Simulation summary

When the P_Si-Mg_Si complex in 4H-CSi (P63mc, No. 186) (4H polytype, charge 0, spin 1/2, on the quasi-cubic site of Si and the quasi-cubic site of Si, about C1 symmetry, nucleus: Si with 4 C at 1.85 to 1.89 Å, 1.85 Å from the atom with the most spin) is calculated with DFT-HSE06 (remark: the isotropic part lacks core polarization), the principal ²⁹Si hyperfine value (smallest in size) is 28.6 MHz, the principal ²⁹Si hyperfine value (middle in size) is 28.8 MHz and the principal ²⁹Si hyperfine value (largest in size) is 30.1 MHz.